First-principles data

Within HSE06-D3(BJ)//r2SCAN+rVV10, the reaction SiH3CH3(g) → SiH2CH3* + H* (dissociative adsorption) at the two atoms of one dimer (bare Si and bare Si) on H-terminated Si(001)-(2×1) except at the reaction site (2.36 nm² cell) (remark: r2SCAN+rVV10 missed its lab check on barriers) is found to have an activation barrier relative to the adsorbed state of 0.22 eV, an energy of the transition state above the separated reactants of -0.37 eV and a backward reaction barrier of 2.16 eV.

The etch step (*O)3HfF + HCl(g) → (*O)2HfClF···*OH (HCl adding across the Hf-O back bond; Hf in place of the reacting Si atom) on α-cristobalite SiO2(101) with 4.9 single silanols per nm² (1.63 nm² cell) was studied in r2SCAN+rVV10 (remark: this method missed its lab check on barriers; a lower adsorbed state, with the proton already passed, may exist), where its activation barrier relative to the adsorbed reactants equals 0.23 eV.